compound & case & method & remark & result \\
\hline
Si-O bond breaking by HF$_{2}$⁻(aq) in SiO$_{2}$ modeled as a SiF$_{3}$-OSiF$_{3}$ cluster & 1 M etchant, 3 more waters treated explicitly, associative channel & B3LYP-D4/C-PCM & this method missed its lab check; rough, as its top isn't a saddle; a lower path may exist & Gibbs energy change at 25 °C on going from the structure at the foot of the ωB97M-V barrier to the one at its top 47.0 kJ/mol \\
the aqueous cleavage of the Si-N bond of Si(OPO(OH)2)(OH)2-NHSiH3 (a cluster model of nitride in phosphoric acid) by H3PO4 & 3 further explicit waters, etchant at 1 mol/L, associative path & ωB97M-V/C-PCM//B3LYP-D4 & this method missed its lab check & relative Gibbs energy of the pre-reactive complex (25 °C, separated reactants as zero) -0.7 kJ/mol; ΔG$_{TS1}$ vs. isolated reactants (Si–O bond making plus 2 H transfers, T = 25 °C) 4.8 kJ/mol; free energy of the adduct intermediate relative to the isolated reactants at 25 °C -35.5 kJ/mol; ΔG(isolated reactants → transition state 2) for cleavage of the Si–N bond at 25 °C 13.7 kJ/mol; relative Gibbs energy of the post-reaction complex (25 °C, separated reactants as zero) -73.0 kJ/mol \\
Si–O bond cleavage in the silicon oxynitride cluster model SiF$_{3}$-OSi(NH$_{2}$)$_{3}$ by OH⁻ in aqueous solution & 1 M etchant, 3 more waters treated explicitly, associative channel & ωB97M-V/C-PCM//B3LYP-D4 & this method missed its lab check & relative Gibbs energy of the pre-reactive complex (25 °C, separated reactants as zero) 39.9 kJ/mol; G(first intermediate, adduct) − G(separated reactants) at 25 °C 13.7 kJ/mol; relative free energy at 25 °C of the adduct formed as the second intermediate, with the sum of the isolated reactants set to zero -69.8 kJ/mol; Int3 adduct free energy vs. free reactants (25 °C) -33.6 kJ/mol; G$_{rel}$ of the 4th intermediate (adduct, 25 °C, separated reactants as reference) -45.7 kJ/mol; ΔG of TS5 (Si–O cleavage) vs. separated reactants at 25 °C -8.2 kJ/mol \\
amorphous In-Ga-Zn-O (In:Ga:Zn = 1:1:2) & Ga atom (bonded to 4 O; 3.99 Å from the defect) at an O vacancy (charge 0; the missing O was bonded to 1 In and 2 Zn; nearest metals In at 1.8 Å, Zn at 1.8 Å, Zn at 2.2 Å, Zn at 2.8 Å and In at 3.4 Å) & r2SCAN meta-GGA & such values missed their lab check; a learned potential made the glass; the sign means little, as η is near 1 & C_Q(⁷¹Ga) -13.7 MHz; η$_{Q}$ 0.95 \\
Cl in the Σ11 (113) symmetric grain boundary with a [1-10] tilt axis in bcc Mo & interstitial dopant, areal concentration 1.01×10¹⁸ m⁻² & PBEsol + Landauer transport & the same calculation in r2SCAN missed its lab check on pure metals' clean boundaries; may not be converged & Δγ$_{GB}$ (specific resistance change from the clean GB) 0.078 fΩ m²; resistance–area product (RA) 0.895 fΩ m²; mean electron reflection probability 53.0 %; Landauer–Büttiker conductance per unit area 0.5922 ×10¹⁵ S/m² \\
wurtzite GaN co-doped with Mg (4.17% of cation sites) and Ti (4.17% of cation sites) & 0 GPa, Ga$_{44}$Mg$_{2}$Ti$_{2}$N$_{48}$ quasirandom supercell, single configuration & HSE06 hybrid DFT & the same calculation in r2SCAN+rVV10 missed its lab check & electronic dielectric constant in the basal plane 5.16; ε$_{∞}$ parallel to c 5.32 \\
gaseous BCl2(PMe3) & name: dichloro(trimethylphosphine)boron & ωB97M-V//ωB97X-D3(BJ) & not checked against measurements & AEA 0.22 eV \\
aqueous Si–N bond cleavage in Si(NH$_{2}$)$_{3}$-NH$_{2}$ (Si3N4 cluster model) by H2O with the assistance of H$_{2}$SO$_{4}$ & explicit solvation by 3 extra waters, 1 molar etchant in preassociated form, associative channel & LC-ωPBE-D3(BJ)/SMD//B3LYP-D4 & this method missed its lab check; ωB97M-V's Si-N barriers are far below those from measured etch rates & ΔG‡ at 25 °C (maximum rise in G from the reactants or any prior on- or off-path minimum) 51.2 kJ/mol; log10 of the Eyring rate constant per bond (s⁻¹) at 25 °C and 1 M preassociated etchant 3.8 \\